Simulation summary

According to LAK ΔSCF on r²SCAN geometries, an O atom (neighbours In at 2.11 Å (which has 5 O), In at 2.15 Å (6 O), In at 2.23 Å (4 O), In at 2.38 Å (6 O); 1.89 Å from the defect) at an O vacancy (charge 0; the missing O was bonded to 3 In; nearest metals In at 2.1 Å, In at 2.2 Å, In at 2.8 Å, In at 3.6 Å and In at 3.6 Å) in amorphous In-Ga-Zn oxide (In:Ga:Zn = 10:1:1) (remark: not checked against measurements; a learned potential made the glass; it may ionize in a larger cell; includes a lasting rearrangement of the glass) has an oxygen 1s core-level binding energy minus its mean value in the film without defects of 0.01 eV.

According to r²SCAN-D4/SMD//B3LYP-D4, acid-promoted Si-O bond cleavage of Si(CH2OH)(OH)2-OSiH3 by H3O⁺ in aqueous solution, a cluster model for low-k dielectrics and silane monolayers (3 additional explicit water molecules, 1 M etchant, associative mechanism) (remark: this method missed its lab check; the change with temperature is unreliable; probably too high, as the hydronium must stay beside the bond) has a log10(k_Eyring/s⁻¹) per bond at 80 °C with 1 mol/L etchant of -0.1 and a log10(k_Eyring/s⁻¹) per bond at 160 °C with 1 mol/L etchant of 0.4.

At the PBE0-D3(BJ)//ωB97X-D3(BJ) level, the gas-phase ion-pair formation e⁻ + Ru(vtms)(CO)3 → Ru(vtms)(CO)2⁻ + CO⁺ + e⁻ (vtms: vinyltrimethylsilane) (remark: not checked against measurements) shows a thermodynamic threshold energy at 0 K of 13.92 eV.

At the r²SCAN on r²SCAN+rVV10 geometries level, a B atom (in a molecule with no bond to the surface; bonded to 3 O) of intact adsorbed B(OEt)3 on hydroxylated α-cristobalite SiO2(101) (single silanols, 4.9 OH/nm²) (surface coverage 0.61 nm⁻²) shows a ground-state Bader charge of B of 2.36 e, an atoms-in-molecules (AIM) charge on B with the core vacancy present and its charge counted of 2.08 e and an extra electrons in the adsorbate's Bader volumes with the core hole relative to the ground state (overestimate of charge transfer) of 0.08.

According to ωB97M-V/SMD//B3LYP-D4, the aqueous cleavage of the Si-O bond of Si(OH)3-OGe(OH)3 (a cluster model of SiGe's oxide) by HF with H3PO4 (microsolvated by 3 additional H2O, c(preassociated etchant) = 1 mol/L, associative path) (remark: this method missed its lab check) has an E_elec(RC) rel. to isolated reactants of -59.4 kJ mol⁻¹, a TS1 electronic energy relative to infinitely separated reactants (Si-F bond forming, H transferring) of -23.4 kJ mol⁻¹, an electronic energy of the first intermediate (adduct) relative to the separated reactants of -60.6 kJ mol⁻¹, an electronic energy of TS2 (H transfer) relative to the separated reactants of -51.6 kJ mol⁻¹, an electronic energy of the second intermediate (adduct) relative to the isolated reactants of -66.5 kJ mol⁻¹ and an electronic energy of TS3 (Si-O bond cleavage) relative to the separated reactants of -55.9 kJ mol⁻¹.

At the r2SCAN level, Mn on Ti's site in tetragonal PbTiO3 [P4mm] shows a nearest-neighbour Mn–O distance, charge state 0 of 1.74 Å, an off-centre displacement of the Mn atom at charge 0 of 0.14 Å, a nearest-neighbour Mn–O distance, charge state -2 of 2.01 Å and an off-centre displacement of the Mn atom at charge -2 of 0.14 Å.

According to r2SCAN, Re diffusing by the vacancy mechanism in hafnium carbide (HfC) [Fm-3m, no. 225] (Hf-site substitutional–vacancy pair, vacancy also on the Hf site) (remark: this method missed its lab check; a lower path may be missing) has a Q at fixed vacancy concentration of 4.32 eV.

According to HSE06 on r²SCAN geometries, an O atom (bonded to 2 Ga and 1 Zn; 2.92 Å from the defect) at an O vacancy holding two H (charge 0; as two H on metals; the missing O was bonded to 2 Ga and 2 Zn; nearest metals Ga at 2.2 Å, Ga at 2.4 Å, Zn at 2.5 Å, Zn at 2.6 Å and Ga at 3.6 Å) in amorphous Ga-Zn oxide (Ga:Zn = 2:1) (remark: such values missed their lab check; a learned potential made the glass) has a ¹⁷O quadrupole coupling C_Q (eQV_zz/h) of 3.51 MHz.

At the RPBE on r²SCAN geometries level, Fe diffusing by the vacancy mechanism in Nb4N3 [I4/mmm, no. 139] (Nb-site substitutional–vacancy pair, vacancy also on the Nb site) (remark: the same calculation in r2SCAN missed its lab check) shows a Q at fixed vacancy concentration of 3.02 eV.

At the RPBE ΔSCF on r²SCAN+rVV10 geometries level, a Ta atom (bonded to 5 Cl, and to N and 2 Ta of the surface) of intact adsorbed TaCl5 on bare, distorted (100) surface of cubic TaN (surface coverage 0.65 nm⁻²) (remark: not checked against measurements; the thin slab distorts; the surface is metastable, as it has a lower form; the slab is probably too thin, so it may be 0.4 eV off; less sure for a transition metal in a compound) shows a Ta 4f7/2 BE shift from Ta with 5 bonded Cl neighbors in TaCl5 vapor (WF of the adsorbate-free surface added) of -6.51 eV.

According to PBEsol on r²SCAN geometries, B_Mo substitutional defect in amorphous Mo2C (averaged over sites) (remark: not checked against measurements; a learned potential made the glass; some hops differ from the host atom's; only 2 sites gave a value; sites were chosen for an easy hop of the host's atom) has a solute–vacancy binding energy for an adjacent Mo vacancy (positive = attraction) of 0.11 eV and a vacancy-hop activation energy relative to Mo self-diffusion (migration barrier difference minus binding energy) of 0.25 eV.

According to PBEsol, the band of the O-H stretch of OH bonded to two Zr (one mode per cell) at the reacting site after the step O-H* + MoO2Cl2 → O-MoO2Cl* + HCl on ZrO2(001) (monoclinic, hydroxylated, 7.5 bridging OH/nm²) (in-plane cell area of 1.1 nm²) (remark: the product may have lower forms) has a mean bond distance of the stretching bonds of 0.971 Å.

According to HISS, a Si dangling bond (backed by three C) with added OH near the interface of nitrided SiO2 on the polar faces of 4H-SiC (0.7 Å into 4H-SiC from interface 1, Si face (0001) of 4H-SiC against nitrided SiO2) (remark: one site in one model; the site was built around H, so may be tight; a lower structure may be missing; its depth differs with its charge; not checked against measurements) has a passivation reaction energy (negative if exothermic) exchanging atoms with O2 molecules and H2 molecules (Fermi level at mid-gap of 4H-SiC) of -5.21 eV and a ΔE_pass for H2O → 1/2 H2 passivation (exothermic < 0), EF at midgap of 4H-SiC of -2.45 eV.

At the PBEsol on HSE06 geometries level, the (La_Hf + W_Hf) complex in ordered Hf0.5Zr0.5O2 [Pc, no. 7] (polar orthorhombic phase, Hf and Zr in alternate (001) planes, charge -2, spin 3/2, about C1 symmetry, nucleus: Zr with 7 O at 2.08 to 2.22 Å, 3.43 Å from the atom with the most spin) (remark: hardly checked against measurements for such a metal; the isotropic part is numerically unsure by about 3 MHz; the isotropic part lacks core polarization) shows an a_iso(⁹¹Zr) of -7.90 MHz.

At the HSE06 level, Sb_La in hexagonal lanthanum oxide (total magnetic moment 1 μB for q = -1 and 0 μB for q = -2, metastable configuration at q = -1) (remark: one charge is never the lowest (negative U); such values missed their lab check) shows a reorganisation energy λ for q = -1, starting at the q = -2 equilibrium geometry of 0.98 eV, a dimensionless Huang–Rhys coupling constant S for the defect relaxing in charge state -1 from its charge -2 geometry of 39, an effective phonon frequency ħΩ for charge state -1 in the -1/-2 configuration coordinate diagram of 19 meV, a reorganisation energy λ for q = -2, starting at the q = -1 equilibrium geometry of 1.09 eV, a dimensionless Huang–Rhys coupling constant S for the defect relaxing in charge state -2 from its charge -1 geometry of 40 and an effective phonon frequency ħΩ for charge state -2 in the -1/-2 configuration coordinate diagram of 22 meV.

At the RPBE//rev-vdW-DF2 level, the reaction CoCp(CO)2(g) + 5 NH3(g) → Co(s) + 5 HCN(g) + 2 CO(g) + 15/2 H2(g) (remark: this method missed its lab check, putting depositions too far uphill) shows a ΔE_elec of reaction of 10.99 eV, a reaction Gibbs energy at 200 °C with all gaseous species at partial pressures of 1 bar of 3.62 eV, a reaction Gibbs energy at 300 °C with all gaseous species at partial pressures of 1 bar of 2.47 eV and a reaction Gibbs energy at 400 °C with all gaseous species at partial pressures of 1 bar of 1.30 eV.

At the LC-ωPBE-D3(BJ)/SMD//B3LYP-D4 level, the reaction Ge(GeH3)(OH)2-GeH3 + H2O (Ge-Ge cleavage, aqueous, Ge cluster model) (alt. to lowest path found, direct mechanism with no adduct intermediate, pure H₂O, 2 additional explicit H₂O) (remark: this method missed its lab check; ωB97M-V's barriers for Ge and SiGe are far above those from measured etch rates) shows a maximum Gibbs energy rise from the reactants or any minimum to a later transition state at 25 °C of 164.2 kJ mol⁻¹.

At the r²SCAN+rVV10 level, La- and Cl-doped o-Hf0.5Zr0.5O2 (Pca2₁), La on 6.25% of cation sites and Cl on 3.12% of anion sites (zero stress, one Hf15Zr15La2O62Cl2 special quasirandom structure (SQS)) (remark: not checked against measurements) shows a tr(ε∞)/3 of 4.93.

According to rev-vdW-DF2, the reaction CH3CH(CH3)OH* → CH3CH(CH3)O* + H* on Mo(110) precovered with 5.3 Br per nm² (1.12 nm² cell) (remark: this method missed its lab check on clean surfaces' barriers; any barrier to entering the layer is left out) has a transition-state energy referenced to the vapor-phase reactant of -0.32 eV.

At the rev-vdW-DF2 level, the Si2H6* → SiH3SiH2* + H* step on Ni/Si-terminated NiSi(111) carrying 1.9 preadsorbed N,N'-dimethylacetamidinate (Me-amd) ligands per nm² (1.54 nm² cell, Me-amd: N,N'-dimethylacetamidinate) (remark: not checked against measurements; an adsorbed state may be short-lived; the layer rearranges into a higher form than its reference, and a lower one may exist; the search may have missed a lower arrangement of the layer) shows a ΔE_rxn (species adsorbed separately) of -1.11 eV.

According to rev-vdW-DF2 with HSE06 band edges, Mn_In in ordered In0.75Al0.25As [P-43m, no. 215] (chemically ordered alloy, elemental reservoirs (Δμi = 0 for all species)) (remark: not converged with the cell's size; not checked against measurements) has a defect formation enthalpy with the Fermi energy at midgap of 0.96 eV and an equilibrium charge state for a mid-gap Fermi level of 0.00 e.

According to PBEsol on rescaled r²SCAN geometries, a single O atom inserted into amorphous TaC (single-cell value without ZPE, topmost saddle of the optimal percolation path, neighbors Ta (1.95 Å), Ta (1.96 Å), Ta (1.99 Å)) (remark: not checked against measurements; a site's energy may be too low, if the glass itself settled; a most stable site has a host atom moved to another place, and a lower one may have been missed; for H in metallic glasses such barriers are mostly above the measured ones; a learned potential made the glass) has an activation energy for diffusion of 3.86 eV.

According to r²SCAN with semicore states, an O atom (bonded to 3 Ga at 1.84 to 2.05 Å) in amorphous Ga-Zn-O with Ga:Zn = 1:2 (quenched sample no. 5, free of defects) (remark: such values missed their lab check; a learned potential made the glass) has a ¹⁷O quadrupole coupling C_Q (eQV_zz/h) of 4.55 MHz.

At the r2SCAN level, an isolated [010] wire in vacuum, 0.87 nm in diameter, of palladium monosilicide (PdSi) [Pnma, no. 62] (14 atoms/cell, cell formula Pd7Si7) (remark: this method missed its lab check on elements' work functions) shows a WF of 4.59 eV.

At the harmonic transition-state theory on RPBE//rev-vdW-DF2 level, the reaction Ir(C2H4)2(acac)* → Ir(C2H4)(acac)* + C2H4* on Ir(211) precovered with 2.2 Si per nm² (1.82 nm² cell, acac: acetylacetonate) (remark: only an estimate, as no saddle converged; may be too fast, as any rise to the separated fragments isn't counted) shows a log10 of the reactive uptake coefficient per gas-surface collision at T = 300 °C of -5.4.

According to dielectric-dependent r²SCAN hybrid on r²SCAN geometries, O_i at the 90° Ga-core Shockley partial in gallium antimonide (GaSb) [F-43m, no. 216] (Burgers vector 1/6⟨112⟩, line along ⟨110⟩, glide plane (111), core structure: glide set, with the double-period reconstruction, one defect per 17.3 Å of line) (remark: the same calculation in r2SCAN missed its lab check in Si; an electronic state is unsure) has a binding energy to the dislocation in charge state 0 (positive = attractive) of 1.09 eV.

At the harmonic transition-state theory on RPBE//rev-vdW-DF2 level, the HfSi(210) surface reaction CHOH* → COH* + H* (Si-terminated slab, cell edges b < c < a) shows a lg(k_fwd/s⁻¹) at 200 °C of 1.7, a lg(k_fwd/s⁻¹) at 300 °C of 3.7, a lg(k_fwd/s⁻¹) at 400 °C of 5.1 and a base-10 logarithm of the per-site reverse rate constant in s⁻¹ at 300 °C and unit coverages of 7.3.

At the r²SCAN+rVV10 level, pyridine adsorbed on 4H-SiC(000-1), with one H on each top C atom (undissociated, 1.02 molecules/nm²) (remark: not checked against measurements) shows a binding energy to the surface (negative if bound) of -0.40 eV.

At the HSE06 level, the (C_N + C_N) complex in disilicon dinitride oxide (Si2N2O) [Cmc21, no. 36] (lowest formation energy configuration for each q) (remark: not checked against measurements) shows a trap level Et − Ev (0/-1) of 2.46 eV, a pressure coefficient of the (0/-1) transition level relative to the valence band maximum of 13 meV/GPa and a rate of change with pressure of EC − ET for the (0/-1) level of 45 meV/GPa.

According to harmonic transition-state theory on rev-vdW-DF2, the reaction Ni(CH2CHCH2)(Cp)* → Ni(CH2CCH2)(Cp)* + H* on Si-terminated NiSi2(111) precovered with 5.2 I per nm² (in-plane cell area 1.15 nm²) (remark: this method missed its lab check on clean surfaces' barriers; may be too fast, as any rise to the separated fragments isn't counted) has a lg(k_fwd/s⁻¹) at 200 °C of 3.9, a lg(k_fwd/s⁻¹) at 300 °C of 5.5 and a lg(k_fwd/s⁻¹) at 400 °C of 6.6.

According to r2SCAN, Ar_i in Mo3Al [Pm-3n, no. 223] (lowest-energy site, Ar coordinated by 3 Mo and 2 Al) has a d_min(Ar-Mo) of 2.23 Å, a d_min(Ar-Al) of 2.42 Å and a distance from Ar to the nearest ideal Mo lattice site of 1.75 Å.

At the harmonic transition-state theory on rev-vdW-DF2 level, the dissociation of adsorbed WOF4 into adsorbed WF4 and O on I-covered, Si-terminated tetragonal WSi2(112) (5.6 I nm⁻²) (in-plane cell area 1.24 nm²) (remark: this method missed its lab check on clean surfaces' barriers; the layer has a lower arrangement that the search missed; the surface itself rearranges; the layer rearranges into a higher form than its reference, and a lower one may exist; may include a further rebuilding of the surface; DFT didn't follow the whole path; may be too fast, as any rise to the separated fragments isn't counted) shows a log10 of the probability of reaction per impinging gas molecule at 300 °C, provided the layer does not block it of -22.9.